Simulation summary

Ca2Ir3PtGa4 (P-4m2, no. 115) by DFT (r2SCAN) -> closest Ir–Ga contact distance 2.45 Å, closest Pt–Ga contact distance 2.50 Å, closest Ca–Ga contact distance 3.20 Å
C10H16CdN2O4S4 (P-1, no. 2) by r2SCAN+rVV10 -> closest H–C contact distance 1.09 Å, closest N–C contact distance 1.17 Å, closest O–S contact distance 1.45 Å, closest C–S contact distance 1.63 Å, closest N–Cd contact distance 2.23 Å